LaGaOSe2 (Pbcm, no. 57)
functional: GGA-PBEsol
volume: 19.7 Å³ per atom

PbGeO4 (Pnc2, no. 30)
functional: PET-MAD-S 1.6 (machine-learned potential)
volume: 11.4 Å³ per atom

MgCdZnO3 (P3m1, no. 156), at 5 GPa
functional: WC
volume: 12.7 Å³ per atom

ordered HgS0.75Se0.25 (P3m1, no. 156)
functional: TPSS
volume: 28.0 Å³ per atom

MgPbSe2 (P-3m1, no. 164)
functional: r²SCAN
volume: 25.1 Å³ per atom

In2Si2S3O3 (P1, no. 1)
functional: HSE
volume: 17.2 Å³ per atom

Rb2AuAgSe2 (C2/m, no. 12)
functional: GGA-PBEsol
volume: 35.3 Å³ per atom

WPt5Al4 (P4/mmm, no. 123)
functional: SevenNet-l3i5 (machine-learned potential)
volume: 14.8 Å³ per atom